DFT results

the reaction SiBr3CH3* → SiBr2CH3* + Br* on Mo/Si-terminated tetragonal MoSi2(110); rev-vdW-DF2 (remark: further bonds break past the saddle); d(Si–Br) at the transition state for the bond being cleaved: 4.13 Å; ν‡ (magnitude of the imaginary frequency, fixed slab): 42 cm^-1; q_ads(TS), net Bader charge: -1.01 e; change in forward activation energy on including zero-point energy: -0.01 eV